SnO2 (P42/mnm) doped on the Sn site at an atomic ratio W/(W+Sn) of 4.17% (1.1×10²¹ cm⁻³), neutral dopants in a periodic supercell, undoped r2SCAN lattice parameters, without SOC by TASK on r2SCAN geometries (remark: not checked against measurements; dopant states pin the Fermi level, so the carrier count is an estimate) -> mean energy of the third-lowest majority-spin W d level in the conduction band (above the valence band edge) 4.06 eV, bottom of the third-lowest majority-spin W d level in the conduction band (above the valence band edge) 4.04 eV, top of the third-lowest majority-spin W d level in the conduction band (above the valence band edge) 4.12 eV, filling of the third-lowest majority-spin W d level in the conduction band 0.0 %, share on W of the third-lowest majority-spin W d level in the conduction band 72 %